When La6WO12 (R-3) is calculated with HSE06 hybrid DFT, the V/N is 15.9 Å³ per atom. We ran r2SCAN meta-GGA on Ni2Fe3 (P4/mmm) and found that its V/N is 11.3 Å³ per atom. We ran r²SCAN0 on SnPbO4 (Cmmm) and found that its V/N is 12.6 Å³ per atom. When AlY2 (Pnma) (no spin) is calculated with r2SCAN meta-GGA, the V/N is 26.7 Å³ per atom.